First-principles data

When the ligand redistribution ReF6(g) + AlCl3(g) → ReClF5(g) + AlCl2F(g) is calculated with transition-state theory with Eckart tunneling on ωB97M-V//ωB97X-D3(BJ) (remark: not checked against measurements; overstated, as the saddle lies below the reactants; strong spin-orbit coupling is left out), the log10 of the high-pressure-limit rate constant (cm³ molecule⁻¹ s⁻¹) at 100 °C is -14.1, the log10 of the high-pressure-limit rate constant (cm³ molecule⁻¹ s⁻¹) at 200 °C is -14.3, the log10 of the high-pressure-limit rate constant (cm³ molecule⁻¹ s⁻¹) at 300 °C is -14.5 and the log10 of the high-pressure-limit rate constant (cm³ molecule⁻¹ s⁻¹) at 400 °C is -14.6. We ran transition-state theory with Eckart tunneling on PW6B95-D3(BJ)//ωB97X-D3(BJ) on the gas-phase protolysis Nb(CH3O)5 + N2H4 → Nb(NH2NH)(CH3O)4 + CH3OH (remark: the same calculation in ωB97M-V missed its lab check on rates) and found that its log10 of the high-pressure-limit rate constant (cm³ molecule⁻¹ s⁻¹) at 100 °C is -18.2, its log10 of the high-pressure-limit rate constant (cm³ molecule⁻¹ s⁻¹) at 200 °C is -17.6, its log10 of the high-pressure-limit rate constant (cm³ molecule⁻¹ s⁻¹) at 300 °C is -17.1 and its log10 of the high-pressure-limit rate constant (cm³ molecule⁻¹ s⁻¹) at 400 °C is -16.7. We ran transition-state theory with Eckart tunneling on ωB97M-V//ωB97X-D3(BJ) on the gas-phase ligand exchange SiH2I2 + Al(N(CH3)2)3 → SiH2IN(CH3)2 + Al(N(CH3)2)2I (remark: not checked against measurements; overstated, as the saddle lies below the reactants) and found that its log10 of the high-pressure-limit rate constant (cm³ molecule⁻¹ s⁻¹) at 100 °C is -15.0, its log10 of the high-pressure-limit rate constant (cm³ molecule⁻¹ s⁻¹) at 200 °C is -15.1, its log10 of the high-pressure-limit rate constant (cm³ molecule⁻¹ s⁻¹) at 300 °C is -15.2 and its log10 of the high-pressure-limit rate constant (cm³ molecule⁻¹ s⁻¹) at 400 °C is -15.3. When the gas-phase insertion WH2Cp2 + SiHCl → WH(SiH2Cl)Cp2 is calculated with transition-state theory with Eckart tunneling on PBE0-D3(BJ)//ωB97X-D3(BJ) (remark: the same calculation in ωB97M-V missed its lab check on rates; overstated, as the saddle lies below the reactants; may be far slower at low pressure), the log10 of the high-pressure-limit rate constant (cm³ molecule⁻¹ s⁻¹) at 100 °C is -9.5, the log10 of the high-pressure-limit rate constant (cm³ molecule⁻¹ s⁻¹) at 200 °C is -9.8, the log10 of the high-pressure-limit rate constant (cm³ molecule⁻¹ s⁻¹) at 300 °C is -10.4 and the log10 of the high-pressure-limit rate constant (cm³ molecule⁻¹ s⁻¹) at 400 °C is -10.9. We ran transition-state theory with Eckart tunneling on ωB97M-V//ωB97X-D3(BJ) on the gas-phase ligand exchange In(CH3)3 + GeH4 → InH(CH3)2 + GeH3CH3 (remark: not checked against measurements) and found that its log10 of the high-pressure-limit rate constant (cm³ molecule⁻¹ s⁻¹) at 100 °C is -34.6, its log10 of the high-pressure-limit rate constant (cm³ molecule⁻¹ s⁻¹) at 200 °C is -30.2, its log10 of the high-pressure-limit rate constant (cm³ molecule⁻¹ s⁻¹) at 300 °C is -27.3 and its log10 of the high-pressure-limit rate constant (cm³ molecule⁻¹ s⁻¹) at 400 °C is -25.2. When the gas-phase ligand exchange Hf(CH3O)4 + SiH2Cl2 → Hf(CH3O)3Cl + SiH2ClOCH3 is calculated with transition-state theory with Eckart tunneling on PW6B95-D3(BJ)//ωB97X-D3(BJ) (remark: not checked against measurements; overstated, as the saddle lies below the reactants), the log10 of the high-pressure-limit rate constant (cm³ molecule⁻¹ s⁻¹) at 100 °C is -12.5, the log10 of the high-pressure-limit rate constant (cm³ molecule⁻¹ s⁻¹) at 200 °C is -13.1, the log10 of the high-pressure-limit rate constant (cm³ molecule⁻¹ s⁻¹) at 300 °C is -13.4 and the log10 of the high-pressure-limit rate constant (cm³ molecule⁻¹ s⁻¹) at 400 °C is -13.6. We ran transition-state theory with Eckart tunneling on ωB97M-V//ωB97X-D3(BJ) on the gas-phase oxidative addition Pt(CH3)2(CO) + SiH2Cl2 → Pt(SiH2Cl)(CH3)2Cl(CO) (remark: this method missed its lab check on rates; overstated, as the saddle lies below the reactants; may be far slower at low pressure) and found that its log10 of the high-pressure-limit rate constant (cm³ molecule⁻¹ s⁻¹) at 100 °C is -13.5, its log10 of the high-pressure-limit rate constant (cm³ molecule⁻¹ s⁻¹) at 200 °C is -14.0, its log10 of the high-pressure-limit rate constant (cm³ molecule⁻¹ s⁻¹) at 300 °C is -14.2 and its log10 of the high-pressure-limit rate constant (cm³ molecule⁻¹ s⁻¹) at 400 °C is -14.4. We ran transition-state theory with Eckart tunneling on r2SCAN-D4//ωB97X-D3(BJ) on Al(C2H5)3 + CH3CH2OH → Al(CH3CH2O)(C2H5)2 + C2H6 (gas-phase protonolysis) (remark: the same calculation in ωB97M-V missed its lab check on rates; overstated, as the saddle lies below the reactants) and found that its log10 of the high-pressure-limit rate constant (cm³ molecule⁻¹ s⁻¹) at 100 °C is -9.9, its log10 of the high-pressure-limit rate constant (cm³ molecule⁻¹ s⁻¹) at 200 °C is -10.9, its log10 of the high-pressure-limit rate constant (cm³ molecule⁻¹ s⁻¹) at 300 °C is -11.6 and its log10 of the high-pressure-limit rate constant (cm³ molecule⁻¹ s⁻¹) at 400 °C is -12.1. When Pt(NH2)3F3 + NH3 → Pt(NH2)4F2 + HF (gas-phase protonolysis) is calculated with transition-state theory with Eckart tunneling on ωB97M-V//ωB97X-D3(BJ) (remark: this method missed its lab check on rates; spin-contaminated; part of the path wasn't followed, so the barrier may be higher), the log10 of the high-pressure-limit rate constant (cm³ molecule⁻¹ s⁻¹) at 100 °C is -23.5, the log10 of the high-pressure-limit rate constant (cm³ molecule⁻¹ s⁻¹) at 200 °C is -21.7, the log10 of the high-pressure-limit rate constant (cm³ molecule⁻¹ s⁻¹) at 300 °C is -20.5 and the log10 of the high-pressure-limit rate constant (cm³ molecule⁻¹ s⁻¹) at 400 °C is -19.6. We ran transition-state theory with Eckart tunneling on PBE0-D3(BJ)//ωB97X-D3(BJ) on the gas-phase oxygen transfer Rh(hfac)(CO) + N2O → RhO(hfac)(CO) + N2 (hfac: hexafluoroacetylacetonate) (remark: the same calculation in ωB97M-V missed its lab check on rates; needs a change of spin, so may be far slower; a far lower saddle may exist) and found that its log10(k_∞/cm³ molecule⁻¹ s⁻¹) at 100 °C on the singlet surface is -22.8, its log10(k_∞/cm³ molecule⁻¹ s⁻¹) at 200 °C on the singlet surface is -20.8, its log10(k_∞/cm³ molecule⁻¹ s⁻¹) at 300 °C on the singlet surface is -19.4 and its log10(k_∞/cm³ molecule⁻¹ s⁻¹) at 400 °C on the singlet surface is -18.5. We ran transition-state theory with Eckart tunneling on PW6B95-D3(BJ)//ωB97X-D3(BJ) on BBr3 + HN(CH3)2 → BBr2N(CH3)2 + HBr (gas-phase protonolysis) (remark: the same calculation in ωB97M-V missed its lab check on rates; overstated, as the saddle lies below the reactants) and found that its log10 of the high-pressure-limit rate constant (cm³ molecule⁻¹ s⁻¹) at 100 °C is -12.3, its log10 of the high-pressure-limit rate constant (cm³ molecule⁻¹ s⁻¹) at 200 °C is -12.9, its log10 of the high-pressure-limit rate constant (cm³ molecule⁻¹ s⁻¹) at 300 °C is -13.2 and its log10 of the high-pressure-limit rate constant (cm³ molecule⁻¹ s⁻¹) at 400 °C is -13.4. When the gas-phase addition MoO2(acac)2 + BCl3 → MoO(BCl2O)(acac)2Cl (acac: acetylacetonate) is calculated with transition-state theory with Eckart tunneling on PW6B95-D3(BJ)//ωB97X-D3(BJ) (remark: not checked against measurements; overstated, as the saddle lies below the reactants; may be far slower at low pressure), the log10 of the high-pressure-limit rate constant (cm³ molecule⁻¹ s⁻¹) at 100 °C is -15.2, the log10 of the high-pressure-limit rate constant (cm³ molecule⁻¹ s⁻¹) at 200 °C is -15.4, the log10 of the high-pressure-limit rate constant (cm³ molecule⁻¹ s⁻¹) at 300 °C is -15.5 and the log10 of the high-pressure-limit rate constant (cm³ molecule⁻¹ s⁻¹) at 400 °C is -15.6. We ran transition-state theory with Eckart tunneling on CCSD(T)//ωB97X-D3(BJ) on SiHI2OH + H2O → SiI2(OH)2 + H2 (gas-phase protonolysis) (remark: the same calculation in ωB97M-V missed its lab check on rates; its basis overbinds saddles with such heavy atoms, so the barrier is probably too low) and found that its log10 of the high-pressure-limit rate constant (cm³ molecule⁻¹ s⁻¹) at 100 °C is -32.9, its log10 of the high-pressure-limit rate constant (cm³ molecule⁻¹ s⁻¹) at 200 °C is -29.1, its log10 of the high-pressure-limit rate constant (cm³ molecule⁻¹ s⁻¹) at 300 °C is -26.4 and its log10 of the high-pressure-limit rate constant (cm³ molecule⁻¹ s⁻¹) at 400 °C is -24.5. When Ru(NH2)2F3 + NH3 → Ru(NH2)3F2 + HF (gas-phase protonolysis) is calculated with transition-state theory with Eckart tunneling on ωB97M-V//ωB97X-D3(BJ) (remark: this method missed its lab check on rates), the log10 of the high-pressure-limit rate constant (cm³ molecule⁻¹ s⁻¹) at 100 °C is -14.8, the log10 of the high-pressure-limit rate constant (cm³ molecule⁻¹ s⁻¹) at 200 °C is -14.5, the log10 of the high-pressure-limit rate constant (cm³ molecule⁻¹ s⁻¹) at 300 °C is -14.3 and the log10 of the high-pressure-limit rate constant (cm³ molecule⁻¹ s⁻¹) at 400 °C is -14.1. We ran transition-state theory with Eckart tunneling on r2SCAN-D4//ωB97X-D3(BJ) on the gas-phase silylation SiH(N(CH3)2)3 + Si2H6 → CH3N(CH3)SiH(SiH3)N(CH3)CH3 + SiH3N(CH3)2 (remark: not checked against measurements) and found that its log10 of the high-pressure-limit rate constant (cm³ molecule⁻¹ s⁻¹) at 100 °C is -40.4, its log10 of the high-pressure-limit rate constant (cm³ molecule⁻¹ s⁻¹) at 200 °C is -35.3, its log10 of the high-pressure-limit rate constant (cm³ molecule⁻¹ s⁻¹) at 300 °C is -31.9 and its log10 of the high-pressure-limit rate constant (cm³ molecule⁻¹ s⁻¹) at 400 °C is -29.5. We ran transition-state theory with Eckart tunneling on PBE0-D3(BJ)//ωB97X-D3(BJ) on the gas-phase protolysis NbCp(CO)4 + HI → NbI(CO)4 + CpH (remark: the same calculation in ωB97M-V missed its lab check on rates) and found that its log10 of the high-pressure-limit rate constant (cm³ molecule⁻¹ s⁻¹) at 100 °C is -29.9, its log10 of the high-pressure-limit rate constant (cm³ molecule⁻¹ s⁻¹) at 200 °C is -26.6, its log10 of the high-pressure-limit rate constant (cm³ molecule⁻¹ s⁻¹) at 300 °C is -24.4 and its log10 of the high-pressure-limit rate constant (cm³ molecule⁻¹ s⁻¹) at 400 °C is -22.8. When BBr3 + CH3CH(CH3)OH → BBr2OCH(CH3)2 + HBr (gas-phase protonolysis) is calculated with transition-state theory with Eckart tunneling on PW6B95-D3(BJ)//ωB97X-D3(BJ) (remark: the same calculation in ωB97M-V missed its lab check on rates), the log10 of the high-pressure-limit rate constant (cm³ molecule⁻¹ s⁻¹) at 100 °C is -15.9, the log10 of the high-pressure-limit rate constant (cm³ molecule⁻¹ s⁻¹) at 200 °C is -15.8, the log10 of the high-pressure-limit rate constant (cm³ molecule⁻¹ s⁻¹) at 300 °C is -15.7 and the log10 of the high-pressure-limit rate constant (cm³ molecule⁻¹ s⁻¹) at 400 °C is -15.6. When InH2F + H2 → InH3 + HF (gas-phase protonolysis) is calculated with transition-state theory with Eckart tunneling on ωB97M-V//ωB97X-D3(BJ) (remark: this method missed its lab check on rates), the log10 of the high-pressure-limit rate constant (cm³ molecule⁻¹ s⁻¹) at 100 °C is -22.8, the log10 of the high-pressure-limit rate constant (cm³ molecule⁻¹ s⁻¹) at 200 °C is -20.5, the log10 of the high-pressure-limit rate constant (cm³ molecule⁻¹ s⁻¹) at 300 °C is -19.0 and the log10 of the high-pressure-limit rate constant (cm³ molecule⁻¹ s⁻¹) at 400 °C is -17.9. We ran transition-state theory with Eckart tunneling on ωB97M-V//ωB97X-D3(BJ) on the ligand redistribution ReF6(g) + Zn(C2H5)2(g) → Re(C2H5)F5(g) + Zn(C2H5)F(g) (remark: not checked against measurements; strong spin-orbit coupling is left out) and found that its log10 of the high-pressure-limit rate constant (cm³ molecule⁻¹ s⁻¹) at 100 °C is -21.5, its log10 of the high-pressure-limit rate constant (cm³ molecule⁻¹ s⁻¹) at 200 °C is -20.3, its log10 of the high-pressure-limit rate constant (cm³ molecule⁻¹ s⁻¹) at 300 °C is -19.4 and its log10 of the high-pressure-limit rate constant (cm³ molecule⁻¹ s⁻¹) at 400 °C is -18.8. When InHF2 + H2 → InH2F + HF (gas-phase protonolysis) is calculated with transition-state theory with Eckart tunneling on CCSD(T)//ωB97X-D3(BJ) (remark: the same calculation in ωB97M-V missed its lab check on rates; its basis overbinds saddles with such heavy atoms, so the barrier is probably too low), the log10 of the high-pressure-limit rate constant (cm³ molecule⁻¹ s⁻¹) at 100 °C is -23.2, the log10 of the high-pressure-limit rate constant (cm³ molecule⁻¹ s⁻¹) at 200 °C is -20.8, the log10 of the high-pressure-limit rate constant (cm³ molecule⁻¹ s⁻¹) at 300 °C is -19.2 and the log10 of the high-pressure-limit rate constant (cm³ molecule⁻¹ s⁻¹) at 400 °C is -18.1. We ran transition-state theory with Eckart tunneling on r2SCAN-D4//ωB97X-D3(BJ) on the gas-phase silylation Ni(EtCp)2 + SiH4 → Ni(EtCp)(SiH3) + EtCpH (EtCpH: 1-ethylcyclopentadiene) (remark: not checked against measurements) and found that its log10 of the high-pressure-limit rate constant (cm³ molecule⁻¹ s⁻¹) at 100 °C is -32.4, its log10 of the high-pressure-limit rate constant (cm³ molecule⁻¹ s⁻¹) at 200 °C is -28.4, its log10 of the high-pressure-limit rate constant (cm³ molecule⁻¹ s⁻¹) at 300 °C is -25.7 and its log10 of the high-pressure-limit rate constant (cm³ molecule⁻¹ s⁻¹) at 400 °C is -23.8. We ran transition-state theory with Eckart tunneling on ωB97M-V//ωB97X-D3(BJ) on the gas-phase ligand exchange Pt(CH3)3Cp + AlCl3 → Pt(CH3)3Cl + AlCpCl2 (remark: not checked against measurements; in ωB97M-V at 300 °C it's limited by the products' separation, so only an upper bound; overstated, as the saddle lies below the reactants) and found that its log10 of the high-pressure-limit rate constant (cm³ molecule⁻¹ s⁻¹) at 100 °C is -22.0, its log10 of the high-pressure-limit rate constant (cm³ molecule⁻¹ s⁻¹) at 200 °C is -19.1, its log10 of the high-pressure-limit rate constant (cm³ molecule⁻¹ s⁻¹) at 300 °C is -17.1 and its log10 of the high-pressure-limit rate constant (cm³ molecule⁻¹ s⁻¹) at 400 °C is -15.9. When the gas-phase protolysis Hf(CH3O)I3 + CH3OH → Hf(CH3O)2I2 + HI is calculated with transition-state theory with Eckart tunneling on PW6B95-D3(BJ)//ωB97X-D3(BJ) (remark: the same calculation in ωB97M-V missed its lab check on rates), the log10 of the high-pressure-limit rate constant (cm³ molecule⁻¹ s⁻¹) at 100 °C is -15.5, the log10 of the high-pressure-limit rate constant (cm³ molecule⁻¹ s⁻¹) at 200 °C is -15.2, the log10 of the high-pressure-limit rate constant (cm³ molecule⁻¹ s⁻¹) at 300 °C is -15.0 and the log10 of the high-pressure-limit rate constant (cm³ molecule⁻¹ s⁻¹) at 400 °C is -14.8. When the ligand redistribution WBr5(g) + TiCl4(g) → WBr4Cl(g) + TiBrCl3(g) is calculated with transition-state theory with Eckart tunneling on ωB97M-V//ωB97X-D3(BJ) (remark: not checked against measurements; overstated, as the saddle lies below the reactants; strong spin-orbit coupling is left out), the log10 of the high-pressure-limit rate constant (cm³ molecule⁻¹ s⁻¹) at 100 °C is -14.5, the log10 of the high-pressure-limit rate constant (cm³ molecule⁻¹ s⁻¹) at 200 °C is -14.8, the log10 of the high-pressure-limit rate constant (cm³ molecule⁻¹ s⁻¹) at 300 °C is -15.0 and the log10 of the high-pressure-limit rate constant (cm³ molecule⁻¹ s⁻¹) at 400 °C is -15.2.